Simulation summary

r²SCAN gives MnGaH3 (space group Pm-3m) an rms electron velocity at the Fermi level of 8.07 10⁵ m/s and an ω_p²(majority spin) − ω_p²(minority spin) of 1.2 eV². r2SCAN+D3 predicts that barium pernitride (space group I4/mmm) has a net magnetization of 0.00 μ_B/atom. r²SCAN predicts that YSc2Zr4Ir3 (space group P4/mbm) has a maximum phonon frequency ω_max at the Gamma point (no NAC) of 235 cm^-1, a lowest optical phonon frequency of 44 cm^-1 and an in-phase vibration frequency of Sc and its periodic replicas of 151 cm^-1. HSE06 (with r2SCAN's spin-orbit coupling added) gives Ba7Be2O6Te3 (space group R-3m) (gap: HSE06, wavelength: 589, thickness: 500) a calculated E_gap with SO coupling of 3.18 eV and a calculated offset of the smallest direct gap above the band gap in the presence of spin-orbit interaction of 0.18 eV. r2SCAN+rVV10, from the optical spectrum predicts that Ba2PdP3 (space group P2_1/c) has a ħω_p (Drude) of 1.83 eV. r²SCAN gives BaAgO2 (space group P4/mmm) a minimum principal-axis plasma energy ħω_p,min of 0.41 eV, a total solar absorptance of a smooth, flat surface of 55 %, a plasmonic quality factor −ε1/ε2 at 633 nm of 0.00, an optical reflectance for 633 nm light of 44 %, a light transmittance τv of a layer of thickness 10 nm under daylight illumination of 89 % and a reflectance difference between polarizations at 633 nm of 45 points. r2SCAN, of the electrons alone gives Na2CeSe3 (space group Cmmm) an optical birefringence of 0.610 and an optical index n of 2.593. the Bethe-Salpeter equation (on r2SCAN's bands) predicts that Na2TiO3 (space group P2_1/c) (gap: G0W0) has a BSE-calculated electron–hole binding energy of the lowest-lying spin-singlet exciton of 1.972 eV, a first bright exciton energy above S1 of 0.000 meV, a splitting between the lowest singlet and the first non-dark singlet of 0.000 meV, a total oscillator strength of the lowest bright exciton of 0.12 per nm³, an oscillator strength of the first bright exciton along its strongest polarization direction of 0.4 per nm³ and an exciton singlet–triplet splitting of 61.0 meV. r2SCAN+rVV10 gives LiAu3S2 (space group Cccm) an electron DOS mass of 0.55 m₀, an electron effective mass in the lightest direction of 0.23 m₀, a heaviest principal electron mass of 0.44 m₀, an energy of the next band above the CBM at the same k-point, relative to the CBM of 0.90 eV, a hole DOS mass of 0.73 m₀ and a hole effective mass in the lightest direction of 0.23 m₀. HSE06 gives SrAs2 (space group P2_1/m) a calculated bandgap energy of 0.00 eV. r2SCAN, calibrated predicts that Sb(SO4)Cl (space group Cc) (element: Sb) has an IS (121Sb) of -7.13 mm/s. HSE06 predicts that BiNbO4 (space group P2/c) has a calculated bandgap energy of 3.33 eV. Experiment gives BiNbO4 (phase not stated) a band gap of 3.5 eV. r²SCAN gives sodium thioarsenate (space group Cmc2_1) a static dielectric constant κ of 6.6. HSE06 gives TlBiO2 (space group Pm) a calculated bandgap energy of 2.45 eV. r²SCAN predicts that Na3MoO4Cl (space group P4/nmm) has an electronic dielectric constant of 2.58, a lowest optical phonon frequency of 86 cm^-1, a maximum zone-center phonon frequency with LO-TO splitting of 920 cm^-1 and an in-phase vibration frequency of Na and its periodic replicas of 189 cm^-1. r2SCAN+rVV10 predicts that distorted 1T-niobium ditelluride has a net magnetization of 0.00 μ_B/atom.